According to HSE06, FeOF (Pnma) has a computed band gap of 3.97 eV.
According to r2SCAN+rVV10, SrLa2Se3 (Immm) has a plasma frequency of 4.19 eV, a rms Fermi velocity of 6.57 ×10⁵ m/s, a resistivity times mean free path of 18.9 ×10⁻¹⁶ Ω m², a lowest plasma frequency of 3.50 eV, a highest plasma frequency of 4.55 eV and a resistivity times mean free path along best axis of 16.7 ×10⁻¹⁶ Ω m².
At the r²SCAN level, tetragonal Pr-Mg-Ni compound Pr2MgNi2 (P4/mbm) shows an interband ε2 (0.5 eV) of 85, an interband ε2 (0.75 eV) of 60, an interband ε2 (1 eV) of 42, an interband ε2 (1.25 eV) of 35, an interband ε2 (1.5 eV) of 30 and an interband ε2 (2 eV) of 22.
At the r2SCAN+rVV10 level, triclinic C5H4O2N4 (P-1) shows an elastic constant (C44) of 10.0 GPa, an elastic constant (C55) of 24.2 GPa, an elastic constant (C66) of 5.1 GPa, an elastic constant (C14) of -5.1 GPa, an elastic constant (C15) of -3.2 GPa and an elastic constant (C16) of 6.0 GPa.
At the r²SCAN level, VMoNi14 (P4/mmm) shows a formation energy of -0.04 eV/atom.
According to r²SCAN, monoclinic Ta-Nb-Co compound TaNbCo2 (P21/m) (remark: metallic, and in good metals electrons carry most of the heat) has a bulk over shear modulus of 2.54, a longitudinal sound speed of 5.23 km/s, a transverse sound speed of 2.66 km/s, a mean sound speed of 2.98 km/s, a Debye temperature of 366 K and a minimum lattice thermal conductivity of 1.0 W/(m K).
According to r2SCAN+U, orthorhombic NH4Cu(HSeO3)2Cl (Pnma) has an energy above hull of 45 meV/atom and a density of 3.14 g/cm³.
According to r²SCAN, NiRuZnGa (Pmmm) has an elastic constant (C11) of 266 GPa, an elastic constant (C12) of 167 GPa, an elastic constant (C13) of 157 GPa, an elastic constant (C22) of 341 GPa, an elastic constant (C23) of 99.6 GPa and an elastic constant (C33) of 314 GPa.
According to r²SCAN, monoclinic Y-Pd-In compound Y2Pd2In3 (C2/m) has an interband ε2 (0.5 eV) of 82, an interband ε2 (0.75 eV) of 52, an interband ε2 (1 eV) of 33, an interband ε2 (1.25 eV) of 27, an interband ε2 (1.5 eV) of 20 and an interband ε2 (2 eV) of 15.
According to r²SCAN, orthorhombic scandium hafnium platinum germanide (ScHfPt4Ge2) (Amm2) has an interband ε2 (3 eV) of 16 and an interband ε2 (5 eV) of 9.9.
At the r²SCAN level, triclinic holmium gold oxide (Ho3AuO6) (P-1) shows a volume of 13.3 Å³/atom.
At the r2SCAN+U level, orthoferrite YbFO (Pnma) shows a mean Bader basin volume (Yb) of 11.9 Å³, a mean Bader basin volume (Fe) of 7.3 Å³ and a mean Bader basin volume (O) of 12.0 Å³.